Compound	Symmetry	System	experiment	Theory	Remark	Result
Tl2PdHgBr6	C2/m	-	-	SevenNet-l3i5 (machine-learned potential)	without LO-TO splitting	top optical phonon 242 cm⁻¹
orthorhombic TiSiO4	Cmmm	P = 20 GPa	-	PET-OMAD-S (machine-learned potential)	-	volume 8.5 Å³ per atom
CMn2	P-3m1	on the lattice of CV2	-	r²SCAN+SOC	-	net moment 1.78 μB per atom
Cs2KMoBrF5	I4mm	-	-	HSEsol	-	bulk modulus 20 GPa
cubic Ti3Rh	Pm-3n	-	-	PET-OMAD-S (machine-learned potential)	doubtful: the cell is unstable against strain in DFT	bulk modulus 141 GPa
rhombohedral MgZn4SSe4	R3m	-	-	r²SCAN+SOC	doubtful: it includes the strain energy of another functional's geometry	energy of formation -0.98 eV per atom
rhombohedral KLaTl2I6	R3	-	-	DFT (PBEsol)	-	bulk modulus 11 GPa
fluorite CaF2	-	-	exciton binding energy 1 eV (single crystal, from exciton peak to conduction band bottom, spectra accuracy about 0.6 eV, X-ray emission/quantum yield spectra), refractive index 1.434 (fluorite, visible light)	HSE06+BSE	-	binding energy of the lowest direct exciton 1.411 eV; energy of the lowest bright exciton 8.289 eV; refractive index at 589 nm with excitons 1.577
trigonal LuAu2AgGa2	P-3m1	-	-	MACE-MPA-0 (machine-learned potential)	-	lowest optical phonon at the zone centre (negative if imaginary) 20.03 cm⁻¹
Sn3Si4C3	R3m	+3% biaxial strain in the (0001) plane, other dimensions held	-	r2SCAN meta-GGA	doubtful	density of states within about 0.2 eV of the Fermi level 0.098 states/eV per atom; energy relative to the unstrained cell 19.25 meV/atom
HfPb3O8	Immm	-	-	r2SCAN meta-GGA	doubtful: the cell and its end members may not have kept one structure	energy of mixing from PbO2 and HfO2 in the P42/mnm structure 19.32 meV/atom
monoclinic ZnMg3SeTe2S	Pm	-	-	DFT (PBEsol)	-	hole mass (harmonic mean over directions) 0.585 m_e; shear modulus (Hill average) 15.96 GPa; Young's modulus (Hill average) 42.91 GPa; highest zone-centre vibration of the computed cell 321.2 cm⁻¹; energy of mixing from ZnMg3SeTe3 and ZnMg3SeS3 in the Pmm2 structure 18.98 meV/atom; Poisson's ratio (Hill average) 0.344
half-Heusler MgPtSb	F-43m	-	-	TM	-	computed band gap 0.00 eV
monoclinic Ir2CoNi	C2/m	+0.75% uniaxial deformation along [100]	-	PBEsol+DMFT	-	computed band gap 0.00 eV
PbTi2O5	Pmmn	-	-	optB88-vdW	-	volume 13.5 Å³ per atom
tetragonal Y2BiO2	I4/mmm	uniaxial [100] strain of +4.5%, laterally clamped	-	DFT (PBEsol)	doubtful	energy relative to the unstrained cell 15.22 meV/atom
rhombohedral HgGa4As4S	R3m	-	-	r2SCAN meta-GGA	-	lowest optical phonon at the zone centre (negative if imaginary) 26.11 cm⁻¹; mean lattice thermal conductivity at 300 K 5.990 W/(m K); lattice thermal conductivity across the c axis at 300 K 8.045 W/(m K); mean lattice thermal conductivity at 300 K with a single isotope of each element 6.076 W/(m K)
cubic AlPtCu4	F-43m	-	-	TPSS	-	energy of formation -0.16 eV per atom
trigonal SrMgZn2Ge2	P-3m1	-0.8% (0001) biaxial strain	-	DFT (PBEsol)	-	volume 20.0 Å³ per atom
rhombohedral GeSc2Te4	R-3m	+0.5% (0001) biaxial strain	-	r²SCAN+rVV10	-	energy relative to the unstrained cell 0.410 meV/atom; mean in-plane stress, positive in tension 0.444 GPa
monoclinic Te2AsPCl2	Pm	-	-	r²SCAN+D3(BJ)	-	volume 26.6 Å³ per atom
tetragonal Cs2ZrBr5I	I4mm	-	-	DFT-LDA	doubtful: it includes the strain energy of another functional's geometry	energy of formation -1.89 eV per atom
cubic Fe4Al3Ge	Im-3m	-	-	HSE06 hybrid DFT	doubtful: the reference from which the result counts may be unsound	energy of mixing from FeAl and FeGe in the Pm-3m structure -200.4 meV/atom
MgYIr4	F-43m	-	-	r2SCAN meta-GGA	-	energy of formation -0.59 eV per atom
trigonal Sr2PdPtO6	P312	-	-	DFT (PBEsol)	-	mean electronic relative permittivity 4.985; long-wavelength refractive index (mean over directions) 2.233
rhombohedral LuCoH6	R-3m	+2.25% (0001) biaxial strain	-	DD-RSH-CAM	-	computed band gap 3.16 eV
rhombohedral Na2TaBiO6	R3	+0.8% (10-10) biaxial strain	-	mBJ	-	computed band gap 2.26 eV
monoclinic K2Li4LaAcAs4	C2/m	-0.5% (001) biaxial strain	-	r2SCAN meta-GGA	without LO-TO splitting	top optical phonon 385 cm⁻¹
tetragonal MgZnGeSe4	I-4	with the lattice vectors of ZnCdGeSe4	-	r2SCAN meta-GGA	-	mean distance to the nearest neighbour 2.418 Å; mean distance from the Mg site to its 4 nearest neighbours 2.597 Å
TiTa3Si2	Fmm2	+1% biaxial strain in the (001) plane	-	DFT (PBEsol)	-	computed band gap 0.00 eV
monoclinic In2AlGaS4	C2	-	-	DFT (PBEsol)	-	longitudinal speed of sound in a polycrystal 3.041 km/s; transverse speed of sound in a polycrystal 1.620 km/s; elastic Debye temperature 188.7 K
rhombohedral MgCdHg3Te5	R3m	-	-	PET-OMat-S (machine-learned potential)	-	bulk modulus 33 GPa